Relaxed structures from a DFT study of an In vacancy near the interface of Al2O3 on In0.5Ga0.5As(110)

They can include metastable forms and reference structures, such as a clean host or a free molecule. Learned potentials proposed many of the starting structures, and made any amorphous part.

A periodic cell (Al60As54Ga30H4In23O90, charge -3), relaxed in HSE06:
261
Lattice="11.849 0 0 0 12.4576 0 0.4713 -0.3127 30.4117" pbc="T T T"
As 7.346 8.457 0.149
As 1.599 8.386 0.264
As 7.62 4.3 0.412
As 7.808 0.059 0.469
As 1.747 0.24 0.6
Ga 9.56 2.589 0.565
H 0.817 4.315 0.632
Ga 8.894 10.284 0.636
Ga 8.785 6.576 0.691
Ga 3.026 2.335 1.009
Ga 2.839 6.416 1.031
Ga 2.737 10.428 0.965
H 8.818 0.642 1.476
As 10.455 6.029 2.422
In 6.105 8.424 2.446
In 6.127 0.035 2.482
In 6.135 4.273 2.538
In 0.044 8.229 2.487
In 11.819 0.27 2.612
As 10.459 10.437 2.553
As 4.531 6.344 2.74
As 4.469 10.47 2.658
As 4.612 2.166 2.785
As 10.648 2.58 2.778
As 1.61 4.228 4.287
Ga 9.093 6.302 4.479
As 1.718 0.091 4.617
As 7.674 0.076 4.611
Ga 9.069 2.169 4.572
As 7.676 4.248 4.646
As 1.71 8.328 4.571
As 7.675 8.372 4.565
Ga 9.036 10.451 4.594
Ga 3.017 2.253 4.744
Ga 3.028 6.191 4.744
Ga 3.028 10.442 4.693
In 0.194 4.196 6.486
As 10.393 6.254 6.638
In 0.112 8.343 6.636
In 6.076 8.355 6.644
In 0.118 0.082 6.68
In 6.063 0.063 6.673
As 10.382 2.155 6.71
In 6.058 4.215 6.691
As 4.469 10.431 6.709
As 10.391 10.441 6.685
As 4.462 2.135 6.767
As 4.47 6.292 6.752
As 1.682 4.196 8.709
Ga 9.043 6.257 8.724
As 1.697 8.348 8.739
As 7.668 8.339 8.746
Ga 9.015 10.433 8.738
As 1.712 0.043 8.775
As 7.644 0.053 8.781
Ga 3.071 2.135 8.814
Ga 9.04 2.122 8.767
As 7.655 4.188 8.78
Ga 3.064 6.264 8.77
Ga 3.079 10.419 8.752
In 6.045 4.17 10.839
In 11.983 4.171 10.825
As 4.458 6.249 10.816
In 6.062 8.313 10.817
In 11.962 8.342 10.82
As 4.483 10.4 10.79
As 10.348 10.415 10.835
In 6.043 0.045 10.857
In 11.971 0.026 10.851
As 4.434 2.104 10.903
As 10.368 2.105 10.868
As 10.375 6.247 10.85
As 1.745 -0.023 12.924
Ga 8.963 2.086 12.911
As 1.758 4.165 12.915
Ga 8.974 6.228 12.913
Ga 3.109 6.251 12.868
As 1.746 8.331 12.873
Ga 3.165 10.391 12.865
Ga 8.9 10.417 12.852
As 7.555 0.046 12.996
Ga 3.107 2.066 13.011
As 7.577 4.165 12.966
As 7.588 8.289 12.953
In 11.844 -0.067 14.867
As 10.455 2.106 14.884
In 11.932 8.352 14.892
As 10.265 10.335 14.868
As 4.554 10.437 14.911
In 12.023 4.162 14.986
As 4.347 6.226 15.003
As 10.4 6.222 14.959
In 5.947 4.14 15.052
In 6.001 8.275 15.072
As 4.423 2.035 15.166
In 6.231 0.042 15.322
Ga 2.56 6.438 16.735
Ga 2.949 10.272 16.744
As 1.572 -0.111 16.938
As 7.859 3.962 16.885
Ga 2.764 2.011 17.046
Ga 8.996 6.134 16.994
Ga 8.944 10.332 16.961
Ga 9.446 1.905 17.121
As 1.302 8.458 17.128
As 7.569 8.188 17.215
As 1.417 4.225 17.306
As 7.832 0.055 17.44
H 3.845 10.292 18.051
H 7.089 4.026 18.179
O 10.604 2.706 18.432
O 3.548 6.606 18.358
O 10.274 9.96 18.392
O 9.945 5.522 18.817
O 3.349 1.459 18.879
Al 11.214 4.292 18.959
O 5.029 4.059 19.134
O 10.426 0.366 19.162
Al 2.078 0.105 19.316
Al 11.033 11.286 19.26
Al 3.837 5.268 19.443
O 5.197 8.981 19.528
Al 3.867 7.84 19.581
O 5.907 11.765 19.552
Al 7.036 8.512 19.715
O 8.735 7.662 19.832
Al 9.739 9.081 19.84
O 0.829 11.106 19.754
Al 11.042 1.746 20.021
Al 4.079 2.636 19.978
O 8.022 9.946 20.027
O 1.042 1.335 20.242
O 2.836 4.036 20.22
Al 9.013 6.027 20.245
Al 4.854 10.623 20.181
O 5.984 2.251 20.348
O 3.186 11.282 20.291
Al 6.275 3.973 20.413
O 2.329 8.393 20.365
O 7.376 5.354 20.53
O 0.871 5.764 20.462
O 4.557 6.509 20.521
Al 6.321 0.567 20.584
O 11.012 3.587 20.651
Al 1.923 10.118 20.664
O 11.239 8.446 20.774
O 10.2 10.686 20.895
Al 0.846 7.412 20.976
O 7.994 0.388 21.177
Al 8.467 11.148 21.184
Al 1.734 4.611 21.476
O 6.754 7.918 21.459
O 3.612 2.056 21.649
Al 5.952 6.304 21.619
Al 1.892 1.755 21.733
O 10.434 1.219 21.756
O 9.908 5.918 21.815
O 5.455 4.486 21.89
O 5.182 10.141 21.917
O 5.325 0.315 21.992
Al 11.225 9.861 22.124
Al 10.347 4.183 22.191
O 1.16 9.827 22.22
Al 8.655 1.465 22.429
O 1.213 3.182 22.454
O 8.879 3.271 22.629
Al 6.574 9.274 22.616
O 2.678 5.387 22.744
O 7.88 10.511 22.708
O 1.35 0.46 22.795
O 0.606 7.069 22.767
Al 5.007 1.868 22.919
Al 11.415 0.419 22.988
Al 10.666 7.131 22.991
Al 4.763 11.492 23.038
O 6.816 2.055 23.235
O 5.209 6.517 23.186
O 10.375 8.842 23.287
Al 4.376 4.928 23.37
O 11.053 11.228 23.382
O 3.129 11.023 23.534
O 11.278 4.35 23.664
Al 2 9.703 23.83
O 8.933 0.479 23.944
Al 1.994 6.579 23.93
O 2.911 8.167 23.904
O 4.429 3.279 24.046
Al 7.668 3.372 24.038
O 4.251 0.691 24.183
Al 0.638 2.925 24.238
O 6.155 8.628 24.194
O 6.065 11.413 24.224
Al 2.439 0.223 24.257
O 11.295 1.573 24.314
Al 4.536 7.572 24.403
Al 7.832 11.521 24.38
O 10.107 6.569 24.547
O 6.827 4.667 24.717
Al 10.713 10.06 24.707
O 2.123 1.999 24.789
O 3.622 5.918 24.911
O 0.604 9.475 24.917
O 8.923 10.295 25.12
Al 9.804 1.443 25.219
Al 11.285 5.228 25.224
O 8.8 2.892 25.352
O 0.935 6.29 25.388
Al 5.479 0.057 25.537
Al 3.668 2.541 25.476
O 1.881 11.865 25.64
O 12.164 3.723 25.813
Al 6.542 8.339 25.895
O 7.274 0.018 26.01
O 7.524 6.867 26.098
Al 9.276 6.916 26.066
O 4.862 7.946 26.139
O 4.835 1.54 26.446
Al 6.777 5.197 26.361
O 4.601 11.24 26.466
O 2.966 3.793 26.644
Al 3.748 5.417 26.616
O 10.895 10.386 26.594
O 10.245 5.606 26.696
O 2.569 9.469 26.732
Al 0.786 9.712 26.722
O 10.016 1.389 26.944
O 7.029 9.657 26.949
Al 8.843 9.973 26.859
Al 2.841 11.289 26.955
Al 1.172 6.648 27.141
Al 8.862 2.918 27.177
O 5.308 5.3 27.187
O 9.465 8.296 27.151
Al 1.301 3.537 27.281
O 2.886 6.765 27.447
Al 3.725 8.37 27.443
O 7.61 4.164 27.521
O 12.14 8.101 27.55
Al 5.628 10.513 27.741
Al 7.71 0.147 27.758
O 8.974 11.363 27.93
O 0.693 5.135 27.969
O 1.092 11.049 27.965
O 3.117 0.224 28.128
O 0.872 2.046 28.134
Al 4.744 0.998 28.171
O 7.814 1.834 28.169
O 10.238 3.503 28.212
Al 10.781 5.138 28.307
Al 10.833 11.143 28.28
O 6.062 12.125 28.385
Al 10.637 8.137 28.549
O 4.635 9.358 28.527
Al 10.928 1.828 28.551
Al 1.347 0.271 28.716
Al 6.796 3.145 28.881
O 11.361 0.164 28.99
O 5.258 2.346 29.128
O 10.43 6.538 29.292
O 10.574 9.704 29.336
As 2.618 4.008 30.295

A periodic cell (Al60As54Ga30H4In23O90, charge -3), relaxed in HSE06:
261
Lattice="11.849 0 0 0 12.4576 0 0.4713 -0.3127 30.4117" pbc="T T T"
As 1.636 8.432 0.246
As 7.358 8.474 0.153
As 7.618 4.299 0.435
As 7.823 0.055 0.46
As 1.874 0.336 0.553
Ga 9.563 2.585 0.575
Ga 8.923 10.289 0.642
Ga 3.374 2.432 0.656
H 0.972 4.268 0.74
Ga 8.791 6.589 0.69
Ga 2.772 10.492 0.917
Ga 2.893 6.471 0.993
H 8.843 0.663 1.445
As 10.476 6.054 2.41
In 6.16 0.072 2.485
In 0.071 8.258 2.462
In 6.122 8.457 2.452
As 10.516 10.487 2.528
In 0.065 0.328 2.555
In 6.167 4.298 2.582
As 4.493 10.508 2.633
As 4.64 2.2 2.697
As 4.557 6.372 2.733
As 10.681 2.608 2.763
As 1.622 4.275 4.262
Ga 9.127 6.34 4.474
As 1.751 0.122 4.599
As 7.711 0.105 4.605
Ga 9.109 2.192 4.566
As 1.732 8.361 4.555
As 7.713 8.412 4.554
Ga 9.085 10.489 4.572
Ga 3.036 2.292 4.657
As 7.724 4.28 4.662
Ga 3.049 6.226 4.731
Ga 3.058 10.471 4.666
In 0.228 4.226 6.474
As 10.425 6.284 6.634
In 0.142 8.374 6.625
In 6.107 8.387 6.631
In 0.15 0.112 6.662
In 6.084 0.096 6.656
As 4.476 2.167 6.71
As 10.415 2.185 6.704
In 6.081 4.24 6.687
As 4.499 6.323 6.738
As 4.494 10.459 6.691
As 10.422 10.472 6.675
As 1.71 4.221 8.698
Ga 9.067 6.282 8.715
As 1.724 8.372 8.731
As 7.692 8.364 8.738
Ga 3.106 10.443 8.737
Ga 9.038 10.46 8.726
As 1.739 0.067 8.761
As 7.664 0.079 8.768
Ga 9.064 2.146 8.757
Ga 3.1 2.16 8.777
As 7.678 4.212 8.777
Ga 3.093 6.29 8.758
In 11.994 0.047 10.836
In 6.064 0.066 10.846
In 6.066 4.189 10.835
In 12.007 4.191 10.813
As 4.479 6.269 10.811
As 10.397 6.266 10.845
In 6.084 8.333 10.808
In 11.983 8.363 10.81
As 4.504 10.421 10.779
As 10.368 10.436 10.826
As 4.452 2.123 10.883
As 10.39 2.125 10.86
Ga 8.921 10.432 12.846
As 1.758 -0.009 12.917
Ga 8.984 2.101 12.903
As 1.773 4.179 12.91
Ga 8.996 6.244 12.911
Ga 3.124 6.266 12.862
As 1.761 8.347 12.869
As 7.607 8.304 12.948
Ga 3.181 10.407 12.851
As 7.575 0.062 12.987
Ga 3.123 2.08 12.996
As 7.598 4.18 12.963
In 11.856 -0.057 14.863
As 10.464 2.115 14.886
In 11.953 8.368 14.897
As 10.276 10.344 14.87
As 4.571 10.45 14.896
In 5.958 4.146 15.043
In 12.036 4.169 14.983
As 4.359 6.234 15.001
As 10.418 6.235 14.963
In 6.013 8.284 15.062
As 4.431 2.042 15.162
In 6.245 0.054 15.311
Ga 2.57 6.439 16.734
Ga 2.981 10.291 16.74
As 1.579 -0.109 16.937
As 7.861 3.969 16.886
Ga 2.769 2.011 17.05
Ga 9.002 6.139 16.992
Ga 8.945 10.336 16.961
Ga 9.448 1.913 17.123
As 1.334 8.475 17.13
As 7.57 8.191 17.214
As 1.421 4.226 17.309
As 7.833 0.061 17.44
H 3.892 10.339 18.035
H 7.086 4.038 18.178
O 10.613 2.7 18.44
O 3.542 6.589 18.368
O 10.263 9.955 18.401
O 9.943 5.514 18.828
O 3.339 1.448 18.893
Al 11.216 4.289 18.977
O 10.405 0.359 19.186
O 5.017 4.04 19.15
Al 2.065 0.096 19.321
Al 11.015 11.279 19.277
Al 3.822 5.248 19.45
O 5.181 8.96 19.53
Al 3.851 7.819 19.595
O 5.906 11.751 19.577
Al 7.025 8.495 19.717
O 8.721 7.647 19.837
Al 9.724 9.068 19.843
O 0.816 11.099 19.758
Al 11.028 1.74 20.036
Al 4.063 2.62 19.998
O 8.008 9.93 20.037
O 2.821 4.022 20.236
Al 4.842 10.604 20.178
O 1.027 1.325 20.253
Al 8.999 6.011 20.251
O 3.174 11.26 20.291
O 5.966 2.236 20.374
Al 6.261 3.957 20.431
O 2.311 8.375 20.375
O 7.363 5.336 20.538
O 0.846 5.741 20.466
O 4.538 6.489 20.535
Al 6.302 0.553 20.614
O 10.99 3.573 20.667
Al 1.905 10.103 20.669
O 11.227 8.436 20.774
O 10.183 10.674 20.906
Al 0.825 7.392 20.978
O 7.976 0.374 21.203
Al 8.449 11.134 21.194
Al 1.715 4.596 21.489
O 6.741 7.897 21.463
Al 5.935 6.287 21.63
Al 1.87 1.743 21.746
O 3.591 2.042 21.669
O 10.417 1.213 21.78
O 9.887 5.902 21.825
O 5.443 4.472 21.909
O 5.174 10.12 21.919
O 5.298 0.304 22.018
Al 11.21 9.846 22.13
Al 10.32 4.166 22.206
O 1.145 9.821 22.229
Al 8.64 1.451 22.451
O 1.196 3.169 22.473
Al 6.563 9.249 22.621
O 8.85 3.257 22.653
O 7.861 10.494 22.718
O 1.326 0.45 22.809
O 2.659 5.38 22.752
O 0.585 7.051 22.769
Al 4.984 1.858 22.943
Al 11.391 0.404 23.012
Al 10.645 7.113 23
Al 4.758 11.46 23.041
O 5.191 6.504 23.199
O 6.79 2.037 23.263
O 10.354 8.825 23.286
Al 4.354 4.917 23.384
O 11.033 11.21 23.393
O 3.122 11.018 23.529
O 11.249 4.325 23.679
Al 1.982 9.704 23.844
Al 1.97 6.572 23.937
O 2.891 8.161 23.914
O 8.912 0.461 23.964
O 4.402 3.269 24.063
Al 7.64 3.355 24.065
O 4.233 0.703 24.236
O 6.138 8.613 24.203
O 6.047 11.405 24.237
Al 2.422 0.208 24.262
O 11.268 1.551 24.348
Al 0.616 2.902 24.258
Al 4.513 7.559 24.413
Al 7.815 11.498 24.391
O 10.083 6.553 24.556
Al 10.692 10.035 24.711
O 2.098 1.971 24.813
O 6.796 4.643 24.755
O 3.6 5.905 24.92
O 0.581 9.442 24.919
O 8.902 10.269 25.125
Al 9.773 1.422 25.249
Al 11.259 5.206 25.235
O 8.764 2.87 25.384
O 0.908 6.272 25.391
Al 3.656 2.504 25.489
Al 5.471 0.049 25.555
O 1.854 11.805 25.614
O 12.145 3.706 25.826
Al 6.522 8.314 25.904
O 7.262 -0.009 26.032
O 7.495 6.84 26.121
Al 9.247 6.893 26.073
O 4.84 7.93 26.149
Al 6.741 5.172 26.399
O 4.851 1.542 26.496
O 4.585 11.23 26.477
Al 3.717 5.395 26.623
O 10.874 10.364 26.593
O 2.947 3.766 26.651
O 10.205 5.575 26.698
O 2.548 9.447 26.74
Al 0.763 9.688 26.722
Al 8.83 9.949 26.865
Al 2.814 11.262 26.945
O 9.953 1.353 26.981
O 7.014 9.633 26.953
Al 1.144 6.628 27.145
Al 8.805 2.889 27.209
O 5.269 5.281 27.221
O 9.445 8.272 27.155
Al 1.282 3.522 27.297
O 2.857 6.743 27.45
Al 3.699 8.344 27.457
O 7.549 4.128 27.569
O 12.117 8.082 27.552
Al 5.612 10.479 27.742
Al 7.702 0.112 27.781
O 8.964 11.331 27.942
O 0.654 5.12 27.967
O 1.062 11.036 27.959
O 3.086 0.21 28.087
O 0.842 2.029 28.138
Al 4.724 0.924 28.186
O 7.732 1.805 28.193
O 10.195 3.479 28.217
Al 10.746 5.113 28.31
Al 10.832 11.124 28.282
O 6.047 12.083 28.406
O 4.619 9.333 28.533
Al 10.904 1.809 28.571
Al 10.617 8.119 28.553
Al 1.329 0.256 28.729
O 11.346 0.144 29.009
Al 6.76 3.105 28.955
O 5.198 2.228 29.287
O 10.41 6.519 29.291
O 10.577 9.686 29.337
As 2.653 4.082 30.235

A periodic cell (Al60As54Ga30H4In23O90, charge +2, net moment 1 μB), relaxed in HSE06:
261
Lattice="11.849 0 0 0 12.4576 0 0.4713 -0.3127 30.4117" pbc="T T T"
As 1.651 8.346 0.197
As 7.377 8.262 0.154
As 7.873 4.149 0.416
As 1.543 12.34 0.392
Ga 9.205 1.966 0.602
Ga 8.95 6.471 0.635
Ga 2.995 6.421 0.715
Ga 8.966 10.043 0.669
As 7.908 12.335 0.938
Ga 2.798 10.343 0.959
Ga 2.381 1.768 1.609
H 8.736 12.322 2.21
As 0.658 3.57 2.37
In 6.16 4.112 2.449
As 10.472 6.078 2.534
In 0.312 8.091 2.483
In 6.158 8.229 2.473
As 4.522 6.163 2.578
In 0.114 12.131 2.6
As 10.635 1.967 2.67
As 4.494 2.069 2.731
As 10.401 10.052 2.66
As 4.482 10.236 2.687
In 5.924 12.37 2.727
As 1.695 3.924 4.587
As 7.648 4.025 4.611
Ga 3.104 6.069 4.633
Ga 9.05 6.08 4.63
As 1.76 8.143 4.643
As 7.641 8.141 4.62
Ga 9.044 1.984 4.716
Ga 8.996 10.208 4.71
As 1.745 12.302 4.673
As 7.659 12.342 4.698
Ga 3.161 1.919 4.835
Ga 3.111 10.232 4.765
In 6.082 3.985 6.743
In 11.91 3.999 6.709
As 4.435 6.017 6.703
As 10.36 6.086 6.714
In 0.116 8.147 6.701
In 6.035 8.102 6.717
As 10.382 10.23 6.732
As 10.375 1.9 6.773
As 4.493 10.217 6.782
In 0.139 12.297 6.753
In 6.093 12.294 6.823
As 4.494 1.906 6.863
As 1.679 3.989 8.768
As 7.65 3.986 8.823
Ga 3.05 6.059 8.779
Ga 9.005 6.068 8.826
As 1.702 8.145 8.766
As 7.635 8.134 8.784
Ga 3.078 10.217 8.838
Ga 9.007 10.215 8.809
As 1.703 12.289 8.833
Ga 3.046 1.917 8.887
Ga 9.006 1.91 8.87
As 7.653 12.292 8.889
As 4.452 6.054 10.798
As 4.413 1.918 10.932
As 10.356 1.906 10.937
In 6.024 3.971 10.896
In 11.953 3.978 10.903
As 10.367 6.061 10.885
In 6.035 8.128 10.875
In 11.959 8.149 10.861
As 4.462 10.21 10.87
As 10.348 10.215 10.861
In 6.006 12.314 10.948
In 11.956 12.287 10.925
As 1.74 3.994 12.949
Ga 8.931 6.035 12.933
Ga 3.098 6.065 12.862
As 1.74 8.144 12.891
Ga 8.876 10.26 12.866
Ga 3.086 1.907 13.043
Ga 8.95 1.903 13.017
As 7.562 3.976 13
As 7.589 8.124 12.963
Ga 3.136 10.213 12.963
As 1.746 12.266 12.969
As 7.528 -0.131 13.053
In 11.809 8.152 14.808
As 10.261 10.212 14.841
As 10.336 6.019 14.949
In 11.871 12.241 14.935
As 10.463 1.937 14.991
In 12.013 4.012 15.041
As 4.36 6.074 14.967
As 4.505 10.24 15.04
In 5.986 4.008 15.133
In 6.003 8.109 15.073
As 4.445 1.918 15.152
In 6.17 -0.111 15.364
Ga 2.555 6.345 16.652
Ga 2.763 9.942 16.758
Ga 8.945 10.24 16.924
Ga 2.815 1.966 17.018
As 7.897 3.797 16.972
Ga 8.978 6.001 17.019
As 1.691 12.225 16.957
As 1.074 8.205 17.072
As 7.582 8.059 17.183
Ga 9.567 1.74 17.304
As 1.475 4.164 17.312
As 7.809 -0.065 17.431
O 3.554 6.69 18.241
H 3.491 9.518 18.208
H 7.11 3.884 18.263
O 10.363 10.016 18.289
O 10.744 2.836 18.438
O 9.948 5.567 18.822
O 3.407 1.498 18.897
O 10.491 0.508 18.994
Al 11.296 4.441 19.047
O 4.982 4.147 19.105
Al 11.017 11.375 19.194
Al 2.121 0.174 19.302
Al 3.823 5.406 19.384
Al 3.859 8.033 19.364
Al 7.064 8.517 19.622
O 5.26 9.133 19.586
Al 9.759 9.163 19.737
O 8.08 9.94 19.694
O 8.785 7.724 19.846
O 0.814 11.227 19.765
Al 11.162 1.854 19.932
Al 4.021 2.775 19.957
O 6.294 11.646 20.088
O 1.108 1.412 20.245
O 2.803 4.188 20.208
Al 8.998 6.092 20.224
O 3.249 11.311 20.211
O 2.29 8.419 20.3
O 5.934 2.385 20.418
Al 6.239 4.105 20.361
O 0.713 5.773 20.412
O 4.556 6.675 20.402
Al 4.909 10.671 20.383
O 7.349 5.46 20.497
Al 1.926 10.148 20.529
O 10.941 3.653 20.705
O 11.281 8.591 20.7
Al 6.329 0.762 20.759
O 10.098 10.809 20.762
Al 8.114 11.277 20.757
Al 0.809 7.461 20.874
O 8.06 0.61 21.099
O 6.75 8.022 21.399
Al 1.678 4.703 21.465
Al 5.91 6.436 21.538
O 3.555 2.214 21.64
O 10.672 1.251 21.659
Al 1.866 1.863 21.758
O 9.834 6.007 21.839
O 5.42 4.621 21.86
Al 11.206 10.02 21.973
O 5.26 0.486 22.083
O 1.217 10.026 22.148
O 5.008 10.257 22.145
Al 9.024 1.492 22.219
Al 10.223 4.28 22.197
O 7.774 10.57 22.402
O 1.159 3.277 22.488
O 8.758 3.225 22.601
Al 6.493 9.317 22.553
O 2.63 5.516 22.71
O 0.587 7.16 22.704
O 1.429 0.59 22.939
Al 11.484 0.494 23.024
Al 4.826 2.052 22.958
Al 10.643 7.24 22.956
O 5.18 6.695 23.117
O 10.446 8.965 23.199
Al 4.334 5.117 23.299
O 11.068 11.319 23.299
Al 4.784 11.689 23.255
O 8.946 0.521 23.701
O 11.153 4.468 23.669
Al 1.975 9.74 23.709
O 2.9 8.262 23.848
O 6.461 2.063 23.875
Al 1.975 6.702 23.89
Al 7.971 11.469 23.946
O 4.286 3.495 24.002
O 4.097 0.836 24.149
Al 7.612 3.395 24.099
O 3.205 10.991 24.123
Al 0.472 3.075 24.231
O 6.173 8.796 24.185
O 6.273 11.785 24.219
O 11.192 1.643 24.322
Al 4.548 7.727 24.377
Al 2.359 0.645 24.458
O 10.133 6.777 24.582
Al 10.74 10.128 24.603
O 6.9 4.812 24.689
O 3.644 6.099 24.896
O 0.716 9.773 24.92
O 2.06 2.318 24.966
O 8.898 10.384 24.969
Al 6.055 0.805 25.241
Al 9.536 1.371 25.192
Al 11.244 5.42 25.201
O 8.842 3.004 25.333
O 0.934 6.45 25.38
Al 3.724 2.846 25.528
O 12.07 3.911 25.796
Al 6.571 8.567 25.898
O 2.073 -0.11 26.02
O 7.739 0.577 25.959
Al 3.321 11.091 25.952
O 7.542 7.069 26.076
Al 9.29 7.095 26.115
O 4.838 8.234 26.107
O 5.013 1.853 26.335
Al 6.853 5.379 26.315
O 4.914 11.48 26.333
O 10.8 10.383 26.404
Al 3.828 5.687 26.616
O 3.036 4.06 26.693
O 10.245 5.732 26.727
O 10.143 1.497 26.833
O 2.532 9.779 26.826
Al 0.681 10.001 26.764
Al 8.996 10.166 26.781
O 7.155 9.875 26.929
Al 9.008 3.102 27.13
Al 1.352 3.726 27.104
Al 1.215 6.85 27.123
O 5.396 5.541 27.155
O 9.47 8.427 27.255
O 2.927 7.02 27.438
O 7.755 4.354 27.483
Al 3.761 8.632 27.481
O 12.189 8.314 27.583
Al 1.785 0.421 27.749
Al 7.906 0.392 27.712
Al 5.755 10.773 27.695
O 0.99 2.099 27.839
O 0.801 5.273 27.946
O 9.085 11.541 27.978
O 0.542 11.557 27.961
Al 4.947 1.265 28.095
Al 11.116 1.936 28.195
O 6.282 -0.074 28.301
O 3.374 0.618 28.306
O 8.102 2.028 28.272
O 10.42 3.573 28.304
Al 10.896 5.264 28.295
O 4.765 9.593 28.495
Al 10.683 8.298 28.573
Al 10.748 11.543 28.735
Al 6.995 3.342 28.825
O 5.468 2.639 28.987
O 10.552 6.646 29.324
O 10.746 0.791 29.471
O 10.604 9.861 29.455
H 3.267 4.842 30.23
